First-principles data

compound & space group & system & method & remark & result \\
\hline
baddeleyite-type HfO$_{2}$ & - & complex of an O monovacancy and an In-on-Hf substitution (V$_\text{O}$–In$_\text{Hf}$), ground-state structure at each charge state q & DFT-r2SCAN & not checked against measurements & relaxation volume at charge -1, Fermi level at the top of the valence band 1.3 Å^3; relaxation volume of the defect with charge -1, electron chemical potential at the CBM 0.4 Å^3; strain derivative of the defect formation energy, dE_f/dε, for biaxial tension in the (001) plane, q = -1, E$_{F}$ at the VBM -12 meV/%; formation energy change per unit tensile strain under [100] uniaxial stress, q = -1, E$_{F}$ at the valence band maximum -15 meV/% \\
diamond cubic Si & Fd-3m & Pt on Si's site next to interstitial Na, in its lowest form at each charge & DD-r2SCAN & the spin is unsure & relaxation volume at charge +1, Fermi level at the top of the valence band 12.8 Å^3; relaxation volume of the defect with charge +1, electron chemical potential at the CBM 10.1 Å^3; biaxial strain coefficient of the defect formation energy ((001) plane, tensile positive), lowest value over all orientations, charge state +1, Fermi energy at the valence-band edge -176 meV/%; (dE_f/dε_∥)_max over orientations, (001) biaxial strain, tension positive, q = +1, E$_{F}$ = E$_{VBM}$ 30 meV/%; strain derivative of the defect formation energy for uniaxial stress along [110] (tensile strain positive), charge state +1, E$_{F}$ at the VBM, minimum over defect orientations -118 meV/%; upper limit over orientations of the formation energy vs. tensile strain slope, uniaxial stress along [110], charge +1, Fermi energy at the valence band edge 14 meV/% \\
TaN & P-62m & one S atom captured by the Ta monovacancy, most stable of the nonequivalent Ta vacancy sites, S with 1 Ta and 3 N neighbors & DFT-r2SCAN & rough, from a coarse k-mesh & relaxation volume ΔV$_{rel}$ 2.1 Å^3 \\
rutile SnO$_{2}$ & - & complex of a Zn-on-Sn substitution and a Nb-on-Sn substitution (Zn$_\text{Sn}$–Nb$_\text{Sn}$), ground-state structure at each charge state q & DFT-HSE06 & not checked against measurements & relaxation volume at charge +1, Fermi level at the top of the valence band 1.3 Å^3; relaxation volume of the defect with charge +1, electron chemical potential at the CBM 10.1 Å^3 \\
WC & P-6m2 & migration of the F interstitial, migration through the C site with F kicking out its occupant, at the energy maximum of the 3D diffusion pathway, F adjacent to 4 W and 3 C, off-lattice host C & DFT-r2SCAN & rough, from a coarse k-mesh & relaxation volume ΔV$_{rel}$ 10.6 Å^3 \\
4H-SiC & - & complex of H in an interstitial position and a Ga-on-Si substitution (H$_\text{i}$–Ga$_\text{Si}$), ground-state structure at each charge state q & DD-r2SCAN & the pair may not be bound; not checked against measurements & relaxation volume at charge -2, Fermi level at the top of the valence band 7.5 Å^3; relaxation volume of the defect with charge -2, electron chemical potential at the CBM 6.5 Å^3; strain derivative of the defect formation energy, dE_f/dε, for biaxial tension in the (001) plane, q = -2, E$_{F}$ at the VBM -102 meV/%; strain derivative of the defect formation energy for uniaxial stress along [100] (tensile strain positive), charge state -2, E$_{F}$ at the VBM, minimum over defect orientations -45 meV/%; upper limit over orientations of the formation energy vs. tensile strain slope, uniaxial stress along [100], charge -2, Fermi energy at the valence band edge -39 meV/% \\
Ni & Fm-3m & Br in an interstitial position (Br$_\text{i}$), FM, alternative low-energy site, Br with 7 Ni neighbors, 1.52 Å from the closest perfect-lattice Ni position & RPBE & rough, from a coarse k-mesh & relaxation volume ΔV$_{rel}$ 28.1 Å^3 \\
TaC & Fm-3m & migration of the He interstitial, at the highest-energy saddle point for 3D diffusion, He coordinated by 2 C and 2 Ta & DFT-r2SCAN & rough, from a coarse k-mesh & relaxation volume ΔV$_{rel}$ 7.5 Å^3 \\
wurtzite GaN & P6$_{3}$mc & complex of a F-on-N substitution and a Ca-on-Ga substitution (F$_\text{N}$–Ca$_\text{Ga}$), ground-state structure at each charge state q & DD-r2SCAN & not checked against measurements & relaxation volume at charge +1, Fermi level at the top of the valence band 13.4 Å^3; relaxation volume of the defect with charge +1, electron chemical potential at the CBM 19.4 Å^3; strain derivative of the defect formation energy, dE_f/dε, for biaxial tension in the (001) plane, q = +1, E$_{F}$ at the VBM -340 meV/%; strain derivative of the defect formation energy for uniaxial stress along [100] (tensile strain positive), charge state +1, E$_{F}$ at the VBM, minimum over defect orientations -119 meV/%; upper limit over orientations of the formation energy vs. tensile strain slope, uniaxial stress along [100], charge +1, Fermi energy at the valence band edge -105 meV/% \\
monoclinic ZrO$_{2}$ & P2$_{1}$/c & complex of a Nb-on-Zr substitution and a C-on-O substitution (Nb$_\text{Zr}$–C$_\text{O}$), ground-state structure at each charge state q & DFT-r2SCAN & not checked against measurements & relaxation volume at charge +3, Fermi level at the top of the valence band 0.1 Å^3; relaxation volume of the defect with charge +3, electron chemical potential at the CBM 0.4 Å^3; strain derivative of the defect formation energy, dE_f/dε, for biaxial tension in the (001) plane, q = +3, E$_{F}$ at the VBM 24 meV/%; formation energy change per unit tensile strain under [100] uniaxial stress, q = +3, E$_{F}$ at the valence band maximum 36 meV/% \\
IrSi & Pnma & interstitial I, another low site, I takes a site of Si and pushes that atom out, I next to 6 Ir and 3 Si, host Si displaced off the lattice sites, 0.13 Å from the nearest ideal Si site & DFT-r2SCAN & rough, from a coarse k-mesh & relaxation volume ΔV$_{rel}$ 27.4 Å^3 \\
WN & Pm-3m & Br in an interstitial position (Br$_\text{i}$), most stable site, Br takes a site of N and pushes that atom out, Br next to 3 W and 7 N, host N/W displaced off the lattice sites & DFT-r2SCAN & rough, from a coarse k-mesh & relaxation volume ΔV$_{rel}$ 18.0 Å^3 \\